Calculated properties

## TlICl4 in Imma
r2SCAN results
formation energy: -0.63 eV per atom

## rubidium peroxide in Immm
an optimally tuned hybrid with spin-orbit coupling results
calculated band gap: 5.32 eV

## zircon thorium germanate
r2SCAN results
density: 7.07 g/cm³
energy above competing phases: -4 meV/atom
cohesive energy: 6.51 eV/atom
lab value: density = 7.08 g/cm³ (zircon (β), directly measured density)

## Mo3BaSb3 in P63/m
r2SCAN results
formation energy: -0.37 eV per atom